zirconium in P6<sub>3</sub>/mmc, pure shear stress on the (10-10) plane in the [-12-10] direction by r2SCAN -> shortest Zr-Zr distance (among the unstrained crystal's neighbours, at the highest stress) 3.16 Å, longest Zr-Zr distance (among the unstrained crystal's neighbours, at the highest stress) 3.40 Å